When MnGaAlSe4 [R3m] is calculated with PBE+D3(BJ), the net magnetic moment μ is 0.64 μB/atom. When Hf<sub>Cu</sub><sup>×</sup> in MoSi2-type Hf<sub>2</sub>Cu (27-atom supercell at -0.8% equibiaxial strain parallel to (001), Cu-rich growth conditions) is calculated with rev-vdW-DF2 (remark: doubtful: it includes the strain energy of another functional's geometry), the defect formation enthalpy ΔH<sub>f</sub> is 3.09 eV. When Ga<sub>C</sub> (site 1 of 3) in monoclinic C3 Ge1 Si6 [Cm, monoclinic] (1-in-9 replacement) is calculated with DFT (PBEsol), the substitutional energy is 0.64 eV. We ran DFT (PBE) on triclinic aluminum indium gallium antimonide (Al<sub>3</sub>InGa<sub>2</sub>Sb<sub>6</sub>) [P1, triclinic] and found that its directionally averaged hole effective mass (harmonic mean) is 0.078 mₑ and its mixing enthalpy with respect to Cc In<sub>2</sub>GaSb<sub>3</sub> and Cc Al<sub>2</sub>GaSb<sub>3</sub> is 3.386 meV/atom. We ran r2SCAN meta-GGA on a neutral Al interstitial in Al3InO6 [R3] (40-atom cell) (remark: doubtful) and found that its total magnetization of the cell is 0.334 μ_B and its maximum site-projected spin moment is 0.037 μ_B. We ran DFT (PBE) on a (101)-oriented tetragonal Ca3 Cl2 Cu2 O4 surface [I4/mmm, tetragonal] (t<sub>film</sub> = 3.8 Å) and found that its average nearest-neighbour interatomic distance is 2.194 Å, its film thickness t from the outermost nuclear positions is 3.584 Å and its shortest interatomic distance is 1.926 Å. We ran DFT-LDA on the (001) surface of Pt2Mo-type VNi2 [Immm] (3.8 Å film) (remark: doubtful: it includes the strain energy of another functional's geometry) and found that its surface energy is 3.39 J/m^2. When V<sub>Al</sub><sup>×</sup> (site 2 of 2) in tetragonal ordered In<sub>0.25</sub>Al<sub>0.75</sub>P [I-42m, tetragonal] (32-atom simulation cell) is calculated with DFT (PBEsol), the mean radial displacement of the defect's first coordination shell (positive outward) is -0.192 Å and the largest displacement magnitude among host-lattice atoms is 0.194 Å. When the (100) surface of orthorhombic NiGe [Pnma] (8.0 Å film) is calculated with DFT (PBE), the vacuum work function is 4.62 eV. When orthorhombic titanium niobium nitride (TiNbN<sub>2</sub>) [Pmm2, orthorhombic] is calculated with DFT (PBE), the density of states N(E) averaged over approximately E<sub>F</sub> ± 0.4 eV is 0.574 states/eV per atom. We ran PET-MAD-S 1.6 (machine-learned potential) on In10SbP3As6 [P1] and found that its ΔE<sub>f</sub> is -0.35 eV atom⁻¹. We ran DFT (PBEsol) on the (11-20) surface of RuCo3Ni2 [P3m1] (5.1 Å film) and found that its surface energy is 2.92 J/m^2. We ran DFT (PBEsol) on the (101) surface of KInTe2 [I4/mcm] (8.3 Å film) and found that its average nearest-neighbour interatomic distance is 2.926 Å, its film thickness t from the outermost nuclear positions is 6.621 Å and its shortest interatomic distance is 2.629 Å. When a sheet of monoclinic Bi1 Sb1 Sn1 Te4 [C2/m, monoclinic] (N = 2 layers) is calculated with r2SCAN+rVV10, the average nearest-neighbour interatomic distance is 3.073 Å, the thickness between the outermost atoms is 25.23 Å and the mean interlayer d-spacing is 14.01 Å. When the (10-11) surface of GaAlO3 [R-3] (12.1 Å film) is calculated with SevenNet-l3i5 (machine-learned potential), the surface energy is 1.60 J/m^2. When a sheet of Bi1 Sb3 Te6 is calculated with DFT-LDA, the a-axis lattice constant is 4.215 Å, the length of lattice vector b is 7.312 Å and the thickness between the outermost atoms is 7.355 Å.